Computed values

Cu5GaAl2 (#139) by r2SCAN+SOC => calculated band gap 0.00 eV
(11-20)-oriented CsMnBiCl6 surface (#149), film 3.4 angstroms in thickness by HSE06 => calculated band gap 3.44 eV